1. Sb2Te3 [R-3m], tetradymite structure, uniaxial tension along [10-10], other stresses relaxed: optB88-vdW Cauchy stress at 1% tensile strain 0.50 GPa, Cauchy stress at 2.5% tensile strain 1.21 GPa, Cauchy stress at 5% tensile strain 2.31 GPa